Computed values

Within r²SCAN+SOC, a neutral Sn vacancy in RhPtPdSn (space group Pmmm) (32-atom cell, from the pure elements) is found to have a defect formation energy of 3.5 eV. the ScSbSe(110) surface (space group P4/nmm) (5.4-Å-thick slab) was studied in DFT (PBEsol) (remark: doubtful), where its density of states within about 0.2 eV of the Fermi level equals 0.550 states/eV per atom. Within DFT (r2SCAN), AgAsSe (space group Pnma) is found to have an energy of formation of -0.1 eV/atom. Within DFT (r2SCAN), the intermetallic Mg₂Eu(101̄0) surface (space group P6₃/mmc) (5.4-Å-thick slab) is found to have a surface energy of 0.7 J/m2. Within DFT (r2SCAN), the (110) surface of MnFe2Ge (space group Fm-3m) (4.0 Å film) (remark: doubtful: it includes the strain energy of another functional's geometry) is found to have a surface energy of 1.1 J/m2. A neutral Cu vacancy (site 3 of 3) in TaNbCu2Al2 (space group Amm2) (36-atom cell, from the pure elements) was studied in DFT (r2SCAN), where its defect formation energy equals 1.9 eV. Within DFT (PBEsol), the neutral Ca self-interstitial (Caᵢ) in intermetallic CaLaPt₄Sn₂ (space group P6̄m2) (periodic cell with 32 atoms) is found to have a density of states within about 0.4 eV of the Fermi level of 0.452 states/eV per atom. Within DFT (LDA), the intermetallic Mg₂Ag₃In(010) surface (space group Cmmm) (20.8-Å-thick slab) is found to have a work function of 4.3 eV. intermetallic Ba₄Mg₃ (space group I4/mmm) was studied in DFT (PBEsol), where its lattice constant a equals 4.210 Å, its lattice constant c equals 33.63 Å, its density equals 3.467 g/cm³, its mean distance to the nearest neighbour equals 3.541 Å and its shortest distance between two atoms equals 3.295 Å. Within DFT (PBEsol), a neutral C interstitial (Cᵢ) in intermetallic NbWCo₆ (space group P6̄m2) (periodic cell with 24 atoms) is found to have a largest shift of a host atom of 0.101 Å. Within DFT (PBEsol), neutral Al on the Sc site (Al_Sc) in intermetallic Sc₂Zn₃Al (space group P6₃/mmc) (periodic cell with 36 atoms) is found to have a density of states within about 0.4 eV of the Fermi level of 0.719 states/eV per atom. Within DFT (r2SCAN), the (001) surface of Zr8Cu (space group I4/mmm) (4.2 Å film) is found to have a surface energy of 1.4 J/m2. HgMgZn2Te4 (space group Pm) was studied in DFT (PBEsol), where its hole mass (harmonic mean over directions) equals 0.184 m_e, its shear modulus (Hill average) equals 17.29 GPa, its Young's modulus (Hill average) equals 45.90 GPa, its highest zone-centre vibration of the computed cell equals 258.8 cm⁻¹, its energy of mixing from HgZn3Te4 and HgMg3Te4 in the Pmm2 structure equals 6.402 meV/atom and its Poisson's ratio (Hill average) equals 0.327. tantalum niobium tungsten sulfide (TaNbW₂S₈) (space group P3m1) was studied in r²SCAN+rVV10, where its density of states within about 0.4 eV of the Fermi level equals 0.335 states/eV per atom. the Sn(110) surface (space group Pa3̄) (6.4-Å-thick slab) was studied in DFT (PBEsol), where its calculated band gap equals 0.0 eV. In experiments on bulk Sn (α, Fd-3m), the band gap is 0.0 eV (300 K). Within DFT (r2SCAN), a Pb atom occupying an In lattice site (Pb_In) in indium bismuth oxide (InBiO₂) (space group R3̄m) (substitution level 1/7) is found to have a lattice constant a of 3.385 Å, a lattice constant c of 20.71 Å, a mean distance from the doped site to its 6 nearest neighbours of 2.468 Å and a change in volume per atom of 1.919 %.